Cu3Au-type Ni3In was studied in r²SCAN, where its shear modulus equals 76.9 GPa, its Young modulus equals 201 GPa, its Poisson's ratio (μ) equals 0.31, its density equals 9.55 g/cm³, its bulk modulus (K) equals 173 GPa and its universal elastic anisotropy index equals 1.1.